Simulation summary

At the optB88-vdW//r2SCAN+rVV10 level, the reaction O-[C4H12NSi]* + WCl5 → O-WCl4* + [C4H12NSi]Cl at a full inhibitor layer of bis(dimethylamino)dimethylsilane (bound by SiMe2(NMe2)2 + H* → SiC4H12N* + C2H7N; 2.1 per nm²), less one molecule per cell, on amorphous SiO2 with 4.1 OH per nm² (1.45 nm² cell) (remark: not checked against measurements; one patch of a glass that a learned potential made; the reference layer relaxed to a lower form; the slab has a lower form) shows a saddle-point energy relative to the isolated reactants of 1.11 eV, an activation barrier relative to the adsorbed state of 2.08 eV, a reaction energy before product desorption, relative to the separated reactants of -0.57 eV and an E(separated products) − E(separated reactants) of 0.58 eV.
According to scalar-relativistic PBE0, the isolated neutral Rb–Sb diatomic system (lowest state found, impact parameter b = 0, vs. E_cm) (remark: not checked against measurements) has an internuclear separation at closest approach for E = 1000 eV of 0.691 angstrom and an internuclear separation at closest approach for E = 3000 eV of 0.4848 angstrom.
According to PBEsol on r2SCAN geometries, dissolved Mn in Ti (space group #194) (remark: the same calculation in r2SCAN missed its lab check) has an equilibrium interstitial diffusion activation energy Q, measured from its lowest-energy site of 0.87 eV.
According to r2SCAN ΔSCF on r2SCAN+rVV10 geometries, an F atom (bonded to Mo; 2.1 Å above the adsorbate-free surface's top heavy atom) of intact adsorbed MoF6 on clean c-TaN(100) with a distorted structure (adsorbed at an areal density of 0.65/nm²) (remark: its lab check passed, but had no case like this; the thin slab distorts; the surface is metastable, as it has a lower form; the slab is probably too thin, so it may be 0.4 eV off; at best metastable, as a reacted form is lower) has a F 1s binding energy (referenced to the Fermi level, calibrated to one measured line) of 683.39 eV.
According to HISS, an Au_i center in β-Si3N4 (space group #176) (spin magnetic moments of 1 and 0 μB in charge states 0 and -1, respectively) (remark: this method missed its lab check) has a (0/−) charge transition level above the VBM of 4.17 eV and a (0/−) charge transition level below the CBM of 2.46 eV.
According to r2SCAN-D4//ωB97X-D3(BJ), the gas-phase dissociative electron attachment e⁻ + SiF2(NH3) → SiF(NH3)⁻ (as loosely held pieces) + F (remark: not checked against measurements) has a 0 K thermochemical threshold energy of 5.98 eV.
At the ωB97M-V/SMD//B3LYP-D4 level, the aqueous cleavage of the Si-Cl bond of Si(SiH3)3-Cl (a cluster model of silicon after a halogen's etch) by F⁻ (1 further explicit water, etchant at 1 mol/L, associative path) (remark: this method missed its lab check; with so few waters the separated reactants lie too high, so the etchant seems too reactive) shows an electronic energy of the entrance-channel complex relative to the separated-reactant asymptote of -25.7 kJ/mol, an electronic energy ΔE of the addition intermediate referenced to the free reactants of -115.0 kJ/mol and an electronic energy of the product complex relative to the isolated reactants of -121.9 kJ/mol.
At the RPBE ΔSCF on r2SCAN+rVV10 geometries level, a surface Cu atom (bonded to 9 Cu, and to Zr of the adsorbate; 0.3 Å below the adsorbate-free surface's top heavy atom) beside intact adsorbed ZrI4 on bare Cu(111) (coverage 1.14 per nm²) (remark: its lab check passed, but had no case like this) shows a Cu 2p3/2 binding energy (referenced to the Fermi level, calibrated to one measured line) of 933.31 eV and a Cu 2p3/2 core-level shift with respect to the substrate line of 0.50 eV.
At the rev-vdW-DF2 level, the reaction Ru(PhEt)(chd)* → Ru(cyclo[CH2CHCHCHCHCH])(PhEt)* + H* on Ru(0001) (PhEt: ethylbenzene, chd: 1,3-cyclohexadiene) (remark: this method puts whole depositions too far uphill) shows an energy of reaction with all species adsorbed separately of -2.20 eV.
At the ωB97X-D3(BJ) level, gaseous SnOBr⁺ (singlet, rearranged, cation of: bromooxotin) shows a Sn–O separation of 1.979 angstrom, a Sn–Br separation of 2.693 angstrom and a θ(Br–Sn–O) of 43 deg.
At the optB88-vdW//rev-vdW-DF2 level, the surface reaction between N(CH3)2* and HCOOH* giving HN(CH3)2* and HCOO* on molybdenum (110) (remark: the same calculation in rev-vdW-DF2 missed its lab check) shows an activation energy relative to the separately adsorbed reactants of 0.75 eV.
According to r2SCAN+rVV10, Sc_Al at the 180° (10-10) domain wall in wurtzite AlN (-2% in-plane (0001) biaxial strain, zigzag inversion domain wall IDB*, charge 0, wall coverage of one defect per 92 Å²) (remark: not checked against measurements) has a defect–wall interaction energy, with attraction counted as positive of 0.022 eV and a defect energy offset between the two domains, magnitude of 0.000 eV.